Computed values

An O atom (bonded to 1 In, 1 Ga and 2 Zn; 2.82 Å from the defect) at an O vacancy (charge 0; the missing O was bonded to 2 Ga and 1 Zn; nearest metals Ga at 1.4 Å, Zn at 1.4 Å, Ga at 2.1 Å, Zn at 3.5 Å and Zn at 3.6 Å) in a-InGaZnO₄ cooled at a rate of 3 × 10¹² K/s was studied in HSE06 on r²SCAN geometries (remark: such values missed their lab check; a learned potential made the glass; the sign means little, as η is near 1), where its C_Q(¹⁷O) equals 1.79 MHz.